Calculated properties

Formula & Space group & Case & Theory & Remark & Result \\
\hline
zincite (zinc oxide) & - & complex formed by a vacant zinc site and sulfur replacing oxygen (VZn–SO), charge -1, spin 1/2, about Cs symmetry, nucleus: Zn with 4 O at 1.90 to 2.03 Å, 4.14 Å from the atom with the most spin, mean of 2 alike & r²SCAN on HSE06 geometries & this charge is never the stable one; the isotropic part lacks core polarization & a_iso(⁶⁷Zn) -4.78 MHz; axial component (A∥ − A_iso)/2 of the ⁶⁷Zn hyperfine tensor -0.58 MHz \\
gas-phase ion-pair formation e⁻ + SeH(NHtBu) → SeH⁻ + NHtBu⁺ (rearranged) + e⁻ & - & - & B2GP-PLYP-D3(BJ)//ωB97X-D3(BJ) & not checked against measurements & 0 K thermochemical threshold energy 5.07 eV \\
adsorbed oxygen atom on a ruthenium (10-15) surface already bearing 1.8 acetylacetonate groups per square nanometer & - & 1.69 nm² cell, acac: acetylacetonate & RPBE//rev-vdW-DF2 & the same calculation in rev-vdW-DF2 missed its lab check on clean surfaces & formation energy w.r.t. H2O(g) + H2(g) -0.64 eV \\
a-InGaZnO (In:Ga:Zn = 10:1:1) & - & defect-free & LAK on r²SCAN geometries & such values missed their lab check; a learned potential made the glass & mean size of the quadrupole coupling C_Q of ⁶⁷Zn, highest of 7 quenched samples 27.9 MHz; 1σ sample-to-sample spread in the mean absolute ⁶⁷Zn quadrupolar coupling constant C_Q across 7 quenched samples 4.2 MHz; gallium-71 mean absolute C_Q (average of 7 quenched samples) 14.7 MHz; gallium-71 mean absolute C_Q (min of 7 quenched samples) 11.9 MHz; average magnitude of the ⁷¹Ga quadrupole coupling constant C_Q, maximum of 7 quenched samples 17.0 MHz; 1σ variation of the mean ⁷¹Ga C_Q magnitude across 7 quenched samples 2.0 MHz \\
alpha-tellurium dioxide & No. 92 & gold interstitial (Au_i), with the pure elements as reservoirs & rev-vdW-DF2 with HSE06 band edges & a lower state may be missing; not checked against measurements & formation energy for E_F in the middle of the band gap 2.84 eV; favoured charge state with the Fermi energy at the middle of the band gap 1 e \\
monoclinic hafnium oxide & No. 14 & complex formed by lutetium replacing hafnium and lutetium replacing hafnium (LuHf–LuHf), net spin 1 μB at charge -1 and 0 μB at charge -2, in a metastable form at charge -2 & r²SCAN & one charge is never the lowest (negative U); the pair isn't bound at some charges; the host also self-traps holes; from an extrapolated curve; such barriers missed their lab check, and real ones can be far lower & classical hole-capture energy barrier from the crossing of the configuration-coordinate curves, initial charge -2 0.00 eV; Marcus hole-capture barrier, q = -2 0.01 eV \\
F⁻ attack on a SiF3-NHCH3 cluster representing SiCN with Si–N bond rupture in aqueous medium & - & 3 further explicit waters, etchant at 1 mol/L, an alternative to the lowest path found, associative path & LC-ωPBE-D3(BJ)/SMD//B3LYP-D4 & this method missed its lab check; ωB97M-V's Si-N barriers are far below those from measured etch rates & ΔG‡ at 25 °C (maximum rise in G from the reactants or any prior minimum) 49.7 kJ/mol \\
zinc-blende InAs & F-43m & interstitial Zn, charge +2, no free-carrier scattering, 1e20 defects/cm³ & PBEsol (partly with r²SCAN force constants) + T-matrix and Boltzmann transport & the same calculation in r2SCAN missed its lab check on dopants that give free carriers; the defect's scattering is probably a little low; the host's gap nearly or wholly closes in this functional & κ_lat(200 K) 18.2 W/m-K; κ_lat(400 K) 9.60 W/m-K; κ_lat(600 K) 6.38 W/m-K \\
amorphous In-Zn-O with In:Zn = 1:2 & - & Zn atom (bonded to 3 O; to 4 O without the defect; 2.19 Å from the defect) at an O vacancy holding one H (charge -1; as H on metal; the missing O was bonded to 5 Zn; nearest metals Zn at 1.8 Å, Zn at 1.9 Å, Zn at 2.1 Å, Zn at 2.2 Å and Zn at 2.3 Å) & LAK on r²SCAN geometries & such values missed their lab check; a learned potential made the glass; it may ionize in a larger cell; metals trap two of the electrons, and in HSE06 such forms are almost never as stable as charge +1 & ⁶⁷Zn quadrupole coupling constant (C_Q) 40.4 MHz \\
SiH3N(CH3)2 adsorbate on tetragonal MoSi2(112) (Si termination) precovered with PF3 at 4.0 nm⁻² & - & 1.24 nm² cell & rev-vdW-DF2 & the surface itself rearranges; the layer rearranges into a lower form than its reference; an adsorbed state may be short-lived; the layer has a lower arrangement that the search missed; the search may have missed a lower arrangement of the layer & q_ads (Bader) 0.16 e; change in surface work function after adsorption -0.69 eV; highest harmonic vibrational frequency of the adsorbate 3035 cm-1 \\
amorphous Ga-Zn-O with Ga:Zn = 5:1 & - & O atom (bonded to 3 Ga; 3.59 Å from the defect) at interstitial H (charge +1; as a hydroxyl; nearest metals Ga at 2.3 Å, Ga at 2.3 Å, Ga at 2.5 Å, Ga at 3.3 Å and Ga at 3.3 Å) & r²SCAN & such values missed their lab check; a learned potential made the glass & ¹⁷O QCC (C_Q) 5.39 MHz; quadrupolar asymmetry 0.41 \\
bare θ-TaN(0001), ending in Ta & - & ordered monolayer of the amine C4H11N (R-NH2 → RNH2*, R = butyl), 4.48 molecules per nm², 1 per cell & rev-vdW-DF2 & this kind of calculation missed its lab check; such tilts were far too large & tilt angle of the tails relative to the surface normal 17 ° \\
Ge(100)-(2×1), with one I on each dimer atom & - & etch step (*Ge)2(*GeI)GeI + HI(g) → (*Ge)(*GeI)GeI2 + *GeH (HI breaking the Ge-Ge back bond), 1.28 nm² cell & r²SCAN+rVV10 & not checked against measurements & adsorption energy of the pre-reaction complex (negative if exothermic) -0.23 eV; E(product) − E(separated reactants) 1.08 eV; energy of reaction from isolated reactants to product at the most favorable site sampled 0.92 eV \\
amorphous Si3N4 with 4.3 NH2 and 4.3 NH per nm² & - & etch step (*N)SiF3 + HF(g) + HF(g) → *NH + HF(g) + SiF4(g) (HF breaking the last Si-N back bond, with a second HF as the proton's relay; once the site has reacted with 2 HF), at a site where one Si atom starts bonded to F at 1.58, F at 1.58, F at 1.58, N at 1.67 Å, 1.16 nm² cell & RPBE//r²SCAN+rVV10 & not checked against measurements; its edge-sharing tetrahedra may be unusually reactive; one patch of a glass that a learned potential made; one site of one small amorphous model; the surface is metastable, as it has a lower form & reaction energy from the separated reactants to the separated products -0.52 eV; energy of reaction from the isolated reactants to the adsorbed products, without desorption -0.75 eV; total desorption energy of both volatile products 0.23 eV \\
the reaction MoCp(CO)2(NO)* + O* → Mo(cyclo[CCHCHCHCH])(CO)2(NO)* + OH* on Mo(110) precovered with 11.4 O per nm² & - & 1.75 nm² cell & optB88-vdW//rev-vdW-DF2 & the same calculation in rev-vdW-DF2 missed its lab check on clean surfaces' barriers; the layer rearranges into a higher form than its reference, and a lower one may exist; the layer rearranges into a lower form than its reference; the layer has a lower arrangement that the search missed & reaction barrier referenced to the separately adsorbed reactants 2.17 eV \\
a-InGaZnO (In:Ga:Zn = 3:1:1) & - & O atom (bonded to 2 In and 1 Zn; 3.91 Å from the defect) at an O vacancy with one H 3.9 Å away (charge +1; as H on metal; the missing O was bonded to 1 In and 3 Zn; the metals nearest to the vacant site are Zn at 2.0 Å, Zn at 2.1 Å, Zn at 2.4 Å, In at 2.5 Å and In at 3.0 Å) & r²SCAN & such values missed their lab check; a learned potential made the glass & ¹⁷O QCC (C_Q) 4.83 MHz; quadrupolar asymmetry 0.59 \\
amorphous Ga-Zn-O with Ga:Zn = 2:1 & - & Ga atom (bonded to 5 O; 3.26 Å from the defect) at interstitial H (charge -1; as H on metal; nearest metals Ga at 1.5 Å, Zn at 2.4 Å, Ga at 2.5 Å, Ga at 2.9 Å and Ga at 3.3 Å) & r²SCAN & not checked against measurements; a learned potential made the glass; usually not the lowest form at this charge; without the cell's charged background, about 0.2 eV higher per unit of positive charge; with the core hole its sign may differ & initial-state Ga 1s core-level shift (CLS) from the mean Ga binding energy in the defect-free film 0.20 eV; change in the atom's initial-state Ga 1s binding energy on introducing the defect -0.05 eV \\
α-cristobalite SiO2(101) with 4.9 single silanols per nm² & - & O atom (in C4H10GaO3; bonded to C and O) of the adsorbed product of the step O-GaEt2* + O3 → O-GaEt(CH2CH2-OOOH)* (earlier: GaEt3 binds at O-H and loses Et as C2H6), coverage 0.61 per nm² & r²SCAN on r²SCAN+rVV10 geometries & the product may have lower forms; less sure, as electrons probably drifted into a level that the hole pulls down & Bader charge of O with the core hole (hole charge included) -0.31 e; screening electrons gained by the adsorbate with the core hole (Bader count, which overstates charge transfer) 0.08 \\
Ni(CH2CHCH2)Cp adsorbed on Ni/Si-terminated NiSi(111) precovered with 7.8 Ni per nm² & - & 1.16 nm² cell & rev-vdW-DF2 & this method missed its lab check on clean surfaces & ΔE_form vs. gas-phase CpNi(CH2CHCH2) -3.68 eV \\
Cu self-diffusion along the coincidence interface of Cu(111) with Ti-terminated TiN(111) & - & matched at 4:3 surface cells, rotated by 30°, TiN strained by -2.4% and -2.4% & PBEsol & the same calculation in r2SCAN missed its lab check; an idealized interface & V_Cu migration barrier along [-101] 0.38 eV; V_Cu migration barrier along [1-21] 0.38 eV; E_m^SIA along [-101] for Cu 0.04 eV; E_m^SIA along [1-21] for Cu 0.04 eV \\
•Ge≡Ge3 defect near the GeO2/Ge(001) interface & - & 0.9 Å into the Ge from interface 1, total charge 0, reaction: Ge-Cl + H2O → Ge-OH + HCl & HISS & one path at one site in one model; not checked against measurements & initial-state energy relative to the isolated neutral passivated site and gas-phase H2O 0.01 eV; relative energy of the transition structure (zero: neutral passivated defect alone + gaseous H2O) 1.02 eV \\
pristine platinum (111) substrate & - & C atom (in C2H5; bonded to 3 H and C; one of 2 alike) of the adsorbed product of the step ZnEt* → Zn* + Et* (earlier: ZnEt2 dissociates at its bond to Et), coverage 0.94 per nm² & r²SCAN on r²SCAN+rVV10 geometries & the program warned about the relaxation's electronic state; the product may have lower forms & initial-state Bader charge of C (no core hole) -0.01 e; Bader charge of C with the core hole (hole charge included) -1.12 e; screening electrons gained by the adsorbate with the core hole (Bader count, which overstates charge transfer) 0.57; spread of initial-state C 1s binding-energy shifts over like sites (maximum minus minimum) 0.06 eV \\
amorphous In-Zn-O with In:Zn = 1:3 & - & Zn atom (bonded to 4 O; 2.87 Å from the defect) (the lower in coupling of 2 such) at an O vacancy (charge +2; the missing O was bonded to 2 In and 2 Zn; nearest metals In at 2.4 Å, In at 2.5 Å, Zn at 2.5 Å, Zn at 2.9 Å and Zn at 2.9 Å) & HSE06 on r²SCAN geometries & such values missed their lab check; a learned potential made the glass & ⁶⁷Zn quadrupole coupling constant (C_Q) -15.1 MHz \\
shorted metal-ferroelectric-metal structure of Pca2_1 Hf0.5Zr0.5O2(001) with Nb(110) as top and bottom electrodes & - & 8 cation planes thick, ordered alloy, bcc Nb strained to fit the film, abrupt single-domain model, polarization counted from cubic fluorite, polarized from bottom to top, with one O moved from the film's outermost layer into the electrode at the top interface, one per 79 Å², neutral cell, planes counted from the interface that the polarization points away from & r²SCAN+rVV10 & not checked against measurements & local density of states at the Fermi energy in cation plane 1 0.14 per eV per cation; local density of states at the Fermi energy in cation plane 2 0.0085 per eV per cation; local density of states at the Fermi energy in cation plane 3 0.00076 per eV per cation; local density of states at the Fermi energy in cation plane 4 9e-05 per eV per cation; local density of states at the Fermi energy in cation plane 5 0.00016 per eV per cation; local density of states at the Fermi energy in cation plane 6 0.0019 per eV per cation \\
gas-phase reaction Hf(NH2)3I + NH3 → Hf(NH2)4 + HI & - & - & PW6B95-D3(BJ)//ωB97X-D3(BJ) & the same calculation in ωB97M-V missed its lab check on transition metals' reaction enthalpies & H(products) − H(reactants) at 298 K 102.5 kJ/mol \\
amorphous In-Ga oxide (In:Ga = 1:5) & - & O atom (bonded to 1 In and 2 Ga; 3.20 Å from the defect) at interstitial H (charge +1; as a hydroxyl; nearest metals Ga at 2.4 Å, Ga at 2.5 Å, Ga at 2.6 Å, In at 2.8 Å and Ga at 2.8 Å) & r²SCAN & such values missed their lab check; a learned potential made the glass & ¹⁷O QCC (C_Q) 5.15 MHz; quadrupolar asymmetry 0.41 \\
Hf_Si near the HfO2/Si(001) interface & - & 1.3 Å into the Si from interface 2, the lower (001) face of Si against HfO2, at a site bonded to 4 Si & HSE06 & one site in one model; a metastable level; includes a wider rearrangement of the stack; its depth differs with its charge & +1/0 trap level above the silicon valence band edge 0.04 eV; thermodynamic transition level (+1/0), energy below the conduction band minimum of Si 1.09 eV; E(+1/0) − E_V, with E_V of amorphous HfO2 2.89 eV; (+1/0) charge transition level below the CBM of amorphous HfO2 2.66 eV \\
AlCl3* on Al3Ta(110) (Al-terminated) with 5.7 I per nm² pre-adsorbed & - & 1.4 nm² cell & rev-vdW-DF2 & this method missed its lab check on clean surfaces; it binds differently on the clean surface & change in adsorbate binding energy from the clean surface (positive = weakened, negative = strengthened) 1.20 eV \\
gaseous ZnCl(NEtMe) & - & name: chloro(ethylmethylamido)zinc & G0W0@ωB97X-D3(BJ)//ωB97X-D3(BJ) & not checked against measurements & BE of occupied level 8 (levels counted from the highest, degeneracies grouped) 14.6 eV; BE of occupied level 9 (levels counted from the highest, degeneracies grouped) 15.3 eV; BE of occupied level 10 (levels counted from the highest, degeneracies grouped) 15.7 eV; BE of occupied level 11 (levels counted from the highest, degeneracies grouped) 16.1 eV; BE of occupied level 12 (levels counted from the highest, degeneracies grouped) 17.6 eV; BE of occupied level 13 (levels counted from the highest, degeneracies grouped) 17.7 eV \\
bare (10-10) facet of GaN & - & band of the skeletal bend at N bonded to two C and Ga (mixed with the Ga-N stretch of N bonded to two C and Ga; skeletal bend at Ga bonded to four N; one mode per cell) at the reacting site after the step SiMe3(NMe2) → SiMe3* + NMe2*, 1.0 nm² cell & PBEsol & not checked against measurements; the product may have lower forms & IR intensity per cell with the field normal to the surface 4.2 km/mol \\
cleavage of SiH3N(CH3)2* into SiH2N(CH3)2* and H* on CsCl-structured RuSi(110) with Ru/Si termination and 12.3 preadsorbed F per nm² & - & 0.97 nm² cell & RPBE//rev-vdW-DF2 & the surface itself rearranges; the layer rearranges into a lower form than its reference; an adsorbed state may be short-lived; it may split as it lands; the layer has a lower arrangement that the search missed; counts from the reactant's rearranged layer; may include a further rebuilding of the surface & forward barrier E_a,fwd, referenced to the adsorbed reactant 0.49 eV \\
ordered PbZr0.5Ti0.5O3 & No. 160 & rhodium replacing titanium (RhTi) & DD-RSH-CAM & less sure for a partly filled d or f shell; a charge may not be stable & (0/+) level relative to the valence band maximum 0.86 eV; (0/+) level's depth below the conduction band minimum 3.56 eV; (−/0) level relative to the valence band maximum 1.01 eV; (−/0) level's depth below the conduction band minimum 3.41 eV \\